Calculated properties

| Compound | System | Method | Remark | Zr 3d5/2 core-level binding energy (CLBE, from the surface's pre-adsorption vacuum level, aligned to one measured peak) [eV] |
|---|---|---|---|---|
| hydroxylated m-ZrO₂(1̄11) at a bridging OH coverage of 4.5 nm⁻² | surface Zr atom (bonded to 6 O; 1.3 Å below the adsorbate-free surface's top heavy atom) beside the adsorbed product of the step OH* + aniline → NHPh* + H2O, coverage 0.75 per nm² | PBEsol ΔSCF on r2SCAN+rVV10 geometries | its lab check passed, but had no case like this; its calibration, in a metal, may not carry over; the product may have lower forms; less sure for a transition metal in a compound | 186.14 |